At the HISS level, oxygen vacancy near the a-La₂O₃/a-HfO₂ interface (3.2 Å into the amorphous HfO2 from interface 1, at a site bonded to 4 Hf) (remark: one site in one model; shallow levels aren't counted; the defect moves or rebonds away from this site; a lower structure may be missing) shows a stable charge with the Fermi level at the VBM of amorphous La2O3 of 2 e and a stable charge with the Fermi level at the CBM of amorphous La2O3 of 0.00 e.